Simulation summary

With RPBE//r²SCAN+rVV10, we obtain for the reaction AsH3(g) → AsH2* + H* (dissociative adsorption) at two neighbouring top atoms (bare Si and bare Si) on otherwise H-passivated Si(111) surface (1.15 nm² surface cell) (remark: r2SCAN+rVV10 missed its lab check on barriers; a barrierless path may exist) a forward reaction barrier from the adsorbed state of 0.02 eV, an ETS relative to separated reactants of -0.31 eV and a ΔE‡_rev of 1.95 eV.
Calculations on the etch step (*N)2(*NH)SiBr + HF(g) → (*N)2(*NH)SiF + HBr(g) (HF replacing Br) on β-Si3N4(0001) with 6.0 × 10¹⁴ NH2/cm² and 6.0 × 10¹⁴ NH/cm² (1.50 nm² surface cell) with HSE06-D3(BJ)//r²SCAN+rVV10 (remark: r2SCAN+rVV10 missed its lab check on barriers) yield a ΔE‡ relative to the adsorbed reactants of 1.60 eV, a TS energy relative to isolated reactants of 0.92 eV and a reverse barrier from the adsorbed products of 1.70 eV.
Calculations on the reaction O-SiMe2(NMe2)* + HCOOH → O-SiMe2(O2CH)* + HNMe2 (co-reactant's ligand exchange; following O-H* + SiMe2(NMe2)2 → O-SiMe2(NMe2)* + HNMe2; the grafted Si is bonded to one O of the surface) on hydroxylated (101) surface of α-cristobalite SiO2, 4.9 OH nm⁻², all single silanols (1.63 nm² surface cell) with rev-vdW-DF2//r²SCAN+rVV10 (remark: r2SCAN+rVV10 missed its lab check on barriers; the saddle may be that of another motion) yield a forward reaction barrier from the adsorbed state of 0.39 eV, an ETS relative to separated reactants of 0.19 eV, a reverse barrier from the adsorbed products of 0.80 eV and an Ea,overall incl. desorption (largest energy increase from any state to a later one) of 0.39 eV.
With rev-vdW-DF2//r²SCAN+rVV10, we obtain for the reaction GeH2* → Ge* + H2(g) (elimination from an adsorbed fragment; the group's H leaves with one of its own H atoms) bridging neighbouring atoms of two dimers in one row (Ge and Ge) on otherwise adsorbate-free Si(001)-(2×1) capped by one monolayer of Ge (2.36 nm² surface cell) (remark: not checked against measurements; other bonds change too; the surface rearranged as it relaxed) an activation energy Ea of 1.03 eV and a reverse barrier from the adsorbed products of 1.05 eV.
With ωB97M-V//r²SCAN+rVV10, we obtain for the ligand transfer F* + AlCl(CH3)2 → CH3* + AlFCl(CH3), which hands CH3 to a top Y atom (originally bonded to 8 F) on YF3(010) (1.66 nm² surface cell) (remark: r2SCAN+rVV10 missed its lab check on barriers; a higher saddle may lie on the way; a lower path may exist) an intrinsic barrier from the adsorbed state of 1.51 eV, a transition state energy with respect to the separated reactants of -0.05 eV, a reverse barrier from the adsorbed products of 1.13 eV and an Ea,overall (largest rise from any state to a later one, incl. desorption) of 2.52 eV.
With rev-vdW-DF2//r²SCAN+rVV10, we obtain for the reaction SiMe2(nBu)(NMe2) → SiMe2(nBu)* + NMe2* (SiMe2(nBu)(NMe2) = butyl(dimethylamino)dimethylsilane) on a-Al2O3 (7.2 OH/nm²) (2.22 nm² supercell) (remark: r2SCAN+rVV10 missed its lab check on barriers; one patch of a glass that a learned potential made; the slab has a lower form) a transition-state energy relative to the adsorbed state of 1.51 eV and an ETS relative to the separated reactants of 0.26 eV.
Calculations on the reaction O-H* + SiMe3(OMe) → O-SiMe3* + MeOH (first ligand exchange) on hydroxylated monoclinic HfO2(-111), with 2.3 terminal OH and 2.3 bridging OH per nm² (1.31 nm² cell) with rev-vdW-DF2//r²SCAN+rVV10 (remark: r2SCAN+rVV10 missed its lab check on barriers; the barrier may be largely the molecule's release from another site; the saddle covers only part of the step) yield a forward reaction barrier from the adsorbed state of 0.87 eV, an ETS relative to separated reactants of -0.23 eV, a reverse barrier from the adsorbed products of 0.68 eV and an Ea,overall incl. desorption (largest energy increase from any state to a later one) of 1.17 eV.